Compound  Symmetry  System  Method  Surface energy [J/m²]
PdTe  R3m  (11-20) surface, 22.1 Å film  PBEsol  0.56
(11-20)-oriented Hf4BiAsP2 surface  P-6m2  3.7 Å thick layer  r2SCAN  1.13
LaPtGe3  P2/m  (100) surface, 4.2 Å film  PET-MAD-S 1.6 (machine-learned potential)  1.01
(110)-oriented CoFe surface  Pm-3m  5.9 Å thick layer  LDA  2.85
(100)-oriented Ga2Sn2Bi surface  P4/mbm  8.5 Å thick layer  PBEsol  0.46
Ni4Al  I4/m  (001) surface, 3.5 Å film  r2SCAN+rVV10  2.70
(010)-oriented PtAu4Ag surface  Cmc21  14.8 Å thick layer  PET-OMAD-S (machine-learned potential)  1.08
Au4Si  C2221  (110) surface, 14.0 Å film  PBEsol  0.97